First-principles data

| crystal | symmetry | case | method | result |
|---|---|---|---|---|
| SmCu₄Ag | #216 | (110) facet, outermost layer SmCu₂Ag, subsurface 2 Cu and, on the other side, outermost layer 2 Cu, subsurface SmCu₂Ag | r²SCAN | avg. surface energy γ_s 1.57 J m-2; average of the principal surface stresses (mean of both faces, tension positive) 1.0 N/m |
| NdPd2O4 | I41/a | (211) surface, ending in Pd over O and, on the other side, ending in O over O and NdO | r²SCAN | avg. surface energy γ_s 1.36 J m-2; average of the principal surface stresses (mean of both faces, tension positive) 1.3 N/m |
| MgV₆O₁₅ | #8 | (100) facet, outermost layer O, subsurface O and O and, on the other side, outermost layer O, subsurface O and Mg | r²SCAN | avg. surface energy γ_s 0.42 J m-2; average of the principal surface stresses (mean of both faces, tension positive) 0.0 N/m |
| Na(CH₄ON₂)Cl·H₂O | #5 | (001) facet, outermost layer H, subsurface O and, on the other side, outermost layer H₂Cl, subsurface N | r2SCAN+rVV10 | avg. surface energy γ_s 0.29 J m-2; E − E_VBM of occupied surface states 0.15 eV; offset of the empty surface band minimum below the bulk CBM 0.16 eV; average of the principal surface stresses (mean of both faces, tension positive) 0.4 N/m |
| Nd₃S₄ | #220 | (100) facet, outermost layer Nd, subsurface 2 S and, on the other side, outermost layer 2 S, subsurface 2 Nd | r²SCAN | avg. surface energy γ_s 0.82 J m-2; average of the principal surface stresses (mean of both faces, tension positive) 0.5 N/m |
| Tb₂Ni₂Zn | #71 | (101) facet, outermost layer Zn, subsurface Tb and, on the other side, outermost layer Tb, subsurface 2 Ni | r²SCAN | avg. surface energy γ_s 1.45 J m-2; average of the principal surface stresses (mean of both faces, tension positive) 1.3 N/m |
| In₄Sn₃O₁₂ | #1 | (104̄) facet, outermost layer O, subsurface 4 O and, on the other side, outermost layer 3 O, subsurface O | r²SCAN | avg. surface energy γ_s 1.11 J m-2; E − E_VBM of occupied surface states 0.77 eV; average of the principal surface stresses (mean of both faces, tension positive) 4.1 N/m |
| Yb₃AuIn₃Ge₂ | #189 | (112̄0) facet, outermost layer a half-occupied layer of In, subsurface AuGe₂ and, on the other side, outermost layer a half-occupied layer of In, subsurface In | r²SCAN | avg. surface energy γ_s 1.02 J m-2; average of the principal surface stresses (mean of both faces, tension positive) 0.9 N/m |
| Sc3Zn3O | Fd-3m | (100) surface, ending in 4 Sc over Sc and, on the other side, ending in Sc over 2 Zn | r²SCAN | avg. surface energy γ_s 1.65 J m-2; average of the principal surface stresses (mean of both faces, tension positive) 1.3 N/m |
| Zr3Ta3N | Fd-3m | (111) surface, ending in 3 Zr over TaN3 and, on the other side, ending in 3 Ta over 3 Zr | r²SCAN | avg. surface energy γ_s 1.85 J m-2; average of the principal surface stresses (mean of both faces, tension positive) 2.6 N/m |
| Ti₆Sn₂O | #164 | (0001) facet, outermost layer O, subsurface Sn and, on the other side, outermost layer Sn, subsurface 3 Ti | r²SCAN | avg. surface energy γ_s 1.45 J m-2; average of the principal surface stresses (mean of both faces, tension positive) 0.8 N/m |
| BaSi₇P₁₀ | #1 | (011̄) facet, outermost layer a half-occupied layer of P, subsurface Si and P and, on the other side, outermost layer a half-occupied layer of P, subsurface P and Si | r²SCAN | avg. surface energy γ_s 0.87 J m-2; average of the principal surface stresses (mean of both faces, tension positive) 1.1 N/m |
| C14 SrMg₂ | - | (101̄1) facet, outermost layer 2 Mg, subsurface Mg and, on the other side, outermost layer Sr, subsurface Sr and Mg | r²SCAN | avg. surface energy γ_s 0.68 J m-2; average of the principal surface stresses (mean of both faces, tension positive) 0.2 N/m |
| LaAl12O19 | P63mc | (0001) surface, ending in LaO3 over Al and, on the other side, ending in Al over 4 O, 3 Al and O | r²SCAN | avg. surface energy γ_s 0.59 J m-2; average of the principal surface stresses (mean of both faces, tension positive) 0.6 N/m |
| Sr3Cu2Ga4 | C2/m | (001) surface, ending in Ga over Sr and, on the other side, ending in Cu over Sr | r²SCAN | avg. surface energy γ_s 0.72 J m-2; average of the principal surface stresses (mean of both faces, tension positive) -0.1 N/m |
| hexagonal Mn₃Sn | #194 | (101̄1) facet, outermost layer 2 Mn, subsurface MnSn | r²SCAN | avg. surface energy γ_s 1.30 J m-2; average of the principal surface stresses (mean of both faces, tension positive) 0.5 N/m |
| ZnCoCr₄O₈ | #216 | (100) facet, outermost layer a half-occupied layer of Co, subsurface Cr₂O₂ | r2SCAN+U | avg. surface energy γ_s 1.70 J m-2; E − E_VBM of occupied surface states 0.55 eV; offset of the empty surface band minimum below the bulk CBM 0.51 eV; average of the principal surface stresses (mean of both faces, tension positive) 1.5 N/m |
| ordered Cu₂Cd₀.₅Zn₀.₅SnS₄ | #111 | (102) facet, outermost layer a half-occupied layer of S, subsurface Cu₂ZnSnS₂ and, on the other side, outermost layer a half-occupied layer of S, subsurface Cu₂CdSnS₄ | r²SCAN | avg. surface energy γ_s 0.58 J m-2; average of the principal surface stresses (mean of both faces, tension positive) 0.4 N/m |
| LaPd6Bi | P4/mmm | (001) surface, ending in PdBi over 2 Pd and, on the other side, ending in 2 Pd over LaPd | r²SCAN | avg. surface energy γ_s 1.20 J m-2; average of the principal surface stresses (mean of both faces, tension positive) 1.5 N/m |
| HoCo2In | Pmma | (101) surface, ending in Ho over Co and, on the other side, ending in Co over In | r²SCAN | avg. surface energy γ_s 1.54 J m-2; average of the principal surface stresses (mean of both faces, tension positive) 1.8 N/m |
| BaZnMnF₆ | #149 | (101̄0) facet, outermost layer a half-occupied layer of BaF₂, subsurface Zn and, on the other side, outermost layer a half-occupied layer of BaF₂, subsurface Mn | r2SCAN+U | avg. surface energy γ_s 0.59 J m-2; E − E_VBM of occupied surface states 0.24 eV; average of the principal surface stresses (mean of both faces, tension positive) 0.0 N/m |
| Ca5InAl2 | I4/mcm | (101) surface, ending in Ca over In and, on the other side, ending in Al over Ca and Ca | r²SCAN | avg. surface energy γ_s 0.75 J m-2; average of the principal surface stresses (mean of both faces, tension positive) 0.0 N/m |
| Mg2CdZnSe4 | I-42m | (110) surface, ending in Se over 2 Mg and, on the other side, ending in CdZnSe2 over Se | r2SCAN+rVV10 | avg. surface energy γ_s 0.57 J m-2; average of the principal surface stresses (mean of both faces, tension positive) 0.2 N/m |
| GdAgSi | #189 | (112̄1) facet, outermost layer 2 Si, subsurface 2 Gd and, on the other side, outermost layer AgSi, subsurface Gd | r²SCAN | avg. surface energy γ_s 1.24 J m-2; average of the principal surface stresses (mean of both faces, tension positive) 1.0 N/m |
| Sc₄Bi₃Te | #65 | (010) facet, outermost layer Sc₂BiTe, subsurface Sc₂Bi₂ and, on the other side, outermost layer Sc₂Bi₂, subsurface Sc₂BiTe | r2SCAN+rVV10 | avg. surface energy γ_s 0.65 J m-2; average of the principal surface stresses (mean of both faces, tension positive) 1.4 N/m |
| primitive tetragonal YRh₄B₄ | - | (001) facet, outermost layer Y, subsurface Rh₂B₂ and, on the other side, outermost layer Rh₂B₂, subsurface Rh₂B₂ | r²SCAN | avg. surface energy γ_s 1.75 J m-2; average of the principal surface stresses (mean of both faces, tension positive) 1.2 N/m |
| PdPtAgZn | #99 | (101) facet, outermost layer Ag, subsurface Pt and, on the other side, outermost layer Pd, subsurface Zn | r²SCAN | avg. surface energy γ_s 1.54 J m-2; average of the principal surface stresses (mean of both faces, tension positive) 1.5 N/m |
| Cr₂Al | #139 | (001) facet, outermost layer Cr, subsurface Cr and, on the other side, outermost layer Al, subsurface Cr | r²SCAN | avg. surface energy γ_s 1.96 J m-2; average of the principal surface stresses (mean of both faces, tension positive) 0.9 N/m |
| ordered La₃PTe₁.₅S₀.₅ | #12 | (001) facet, outermost layer La, subsurface Te, La, P, La, Te, La and P and, on the other side, outermost layer S, subsurface La | r2SCAN+rVV10 | avg. surface energy γ_s 1.10 J m-2; average of the principal surface stresses (mean of both faces, tension positive) 0.4 N/m |
| Zr₅MnSb₃ | #189 | (101̄1) facet, outermost layer Zr, subsurface Sb and, on the other side, outermost layer Zr, subsurface Mn | r²SCAN | avg. surface energy γ_s 1.39 J m-2; average of the principal surface stresses (mean of both faces, tension positive) 1.7 N/m |
| europium-intercalated graphite (EuC₆) | - | (0001) facet, outermost layer 6 C, subsurface Eu and, on the other side, outermost layer Eu, subsurface 6 C | r²SCAN | avg. surface energy γ_s 0.44 J m-2; average of the principal surface stresses (mean of both faces, tension positive) 1.7 N/m |
| ordered MgSe₀.₂S₀.₈ | #139 | (001) facet, outermost layer MgS, subsurface MgS, MgS and MgS and, on the other side, outermost layer MgSe, subsurface MgS | r²SCAN | avg. surface energy γ_s 0.39 J m-2; offset of the empty surface band minimum below the bulk CBM 0.15 eV; average of the principal surface stresses (mean of both faces, tension positive) 1.5 N/m |